First-principles data

r²SCAN run on NiCuSb2 (P-3m1), neutral Sb vacancy, 36-atom cell finished: mean outward shift of the defect site's first shell of neighbours = 0.127 Å, largest shift of a host atom = 0.180 Å
LDA run on Ag (Fm-3m) finished: density of states within about 0.4 eV of the Fermi level = 0.271 states/eV per atom
rev-vdW-DF2 run on rhombohedral SrCaBrCl3 (No. 160) finished: electron effective mass = 0.35 electron masses
PBEsol run on Ag3Cu3Sn2 (Pmm2), In substituting for Sn (site 1 of 2), 12.5% In finished: density of states within about 0.4 eV of the Fermi level = 0.268 states/eV per atom
PBE run on Al2PAs (R3m), neutral Al-on-P antisite (site 2 of 2), 32-atom cell (remark: doubtful: the moment doesn't fit the electron count, so bands are partly filled on this k-mesh) finished: computed gap between filled and empty levels = 0.000 eV
PBEsol run on rhombohedral ScIn3O6 (No. 146), Cd_{In} (site 2 of 3), 8.33% Cd doping finished: lattice constant a = 5.473 Å, lattice constant c = 14.53 Å, mean distance from the doped site to its 6 nearest neighbours = 2.273 Å, change in volume per atom = 0.515 %
PBE run on In2Ga2PSbAs2 (C2) finished: mean distance from As to its 4 nearest neighbours = 2.600 Å, mean distance from Sb to its 4 nearest neighbours = 2.743 Å
MACE-MPA-0+D3(BJ) (machine-learned potential) run on monoclinic WMoSe3Te (No. 12), sheet, N = 2 layers finished: cleavage energy = 0.54 J/m²
GW (G₀W₀@PBEsol) run on zinc-blende aluminium arsenide (No. 216) finished: computed band gap = 1.90 eV; vs experiment: band gap 2.15 eV (zincblende, 300 K, indirect)
r²SCAN run on Pt4Se3STe4, sheet finished: computed band gap = 1.15 eV
HSE06@PBE run on diamond (carbon), (111) surface, H-passivated thin film, t = 10.3 Å finished: computed smallest direct gap = 3.470 eV; vs experiment: bulk C (diamond, Fd-3m): smallest direct gap 7.3 eV
PBE+D3(BJ) run on alpha-gallium germanium telluride, sheet, N = 2 layers finished: ionization energy = 4.66 eV
PBE run on tetragonal Na2CaOF2 (No. 123), Cd_{Na}, 1 out of 8 finished: substitution energy = 2.33 eV
PW91 run on ZB gallium(III) arsenide (remark: doubtful: the k-mesh, or the interpolation on it, may be too coarse) finished: longitudinal speed of sound in a polycrystal = 4.739 km/s, transverse speed of sound in a polycrystal = 2.787 km/s, elastic Debye temperature = 319.3 K; vs experiment: longitudinal speed of sound 5150 m/s, transverse speed of sound 3.35 km/s (single crystal, 300 K, piezoelectrically active shear mode), Debye temperature 350 K
WC run on ZrTiO4 (P2/c) (remark: doubtful: it includes the strain energy of another functional's geometry) finished: formation energy = -3.36 eV per atom; vs experiment: ZrTiO4 (Pbcn): formation enthalpy -2024.1 kJ/mol (298 K)
PBEsol run on (110)-oriented orthorhombic NiCu3 surface (No. 47), film 6.1 angstroms in thickness finished: work function = 5.00 eV
PBE run on monoclinic NbAsBr (No. 8) (remark: doubtful: the cells may differ in a second way, such as a distortion that only some of them made, so their differences needn't come from the stated change) finished: formation energy = -0.44 eV per atom
PET-OMat-S (machine-learned potential) run on (11-20)-oriented rhombohedral In3Al2AsSb4 surface (No. 160), film 8.9 angstroms in thickness finished: surface energy = 0.35 J/m²
PBEsol run on (110)-oriented tetragonal CoAg surface (No. 129), film 3.9 angstroms in thickness finished: surface energy = 1.72 J/m²
PBEsol run on (010)-oriented orthorhombic CoNiB surface (No. 46), film 9.8 angstroms in thickness finished: mean distance to the nearest neighbour = 2.014 Å, distance between the film's outermost nuclei = 8.851 Å, shortest distance between two atoms = 1.903 Å
r²SCAN run on tetragonal VMn7CN (No. 123) (remark: doubtful) finished: magnetic moment = 1.67 μB per atom
PBE run on (010)-oriented orthorhombic ordered NbAs0.5P0.5 surface (No. 44), film 3.4 angstroms in thickness finished: electron affinity = 4.82 eV
MACE-MPA-0 (machine-learned potential) run on C11b tungsten silicide, Re_{W}, 1 out of 9 finished: substitution energy = 0.15 eV
LDA run on (001)-oriented MnP-type nickel monosilicide surface, film 11.2 angstroms in thickness (remark: doubtful: it includes the strain energy of another functional's geometry) finished: surface energy = 2.16 J/m²
PET-OMat-S (machine-learned potential) run on Ga3AlN3P (Cm) finished: formation energy = -0.48 eV per atom
LDA run on tetragonal PbSbO2Br (No. 107), neutral V_{Br}, 25-site supercell, all Δμ = 0 relative to the elemental phases (remark: doubtful: it includes the strain energy of another functional's geometry) finished: formation energy = 3.06 eV
LDA run on Hf2CS (R-3m), neutral S vacancy, 28-atom cell, from the pure elements (remark: doubtful: it includes the strain energy of another functional's geometry) finished: formation energy = 4.11 eV
PBEsol run on Bi2SbAsSe3Te3, sheet (remark: doubtful) finished: ionization energy = 5.47 eV
PET-OMat-S (machine-learned potential) run on Si5Ge3 (P-43m) finished: volume = 21.5 Å³ per atom
LDA run on monoclinic Ta7NbC2N2 (No. 6) (remark: doubtful: it includes the strain energy of another functional's geometry) finished: formation energy = -0.96 eV per atom
PBE run on (001)-oriented orthorhombic-I hafnium dioxide surface, film 15.1 angstroms in thickness finished: ionization energy = 7.17 eV
MACE-MPA-0 (machine-learned potential) run on monoclinic Sn2SiGeS4Se4 (No. 5) finished: volume = 28.6 Å³ per atom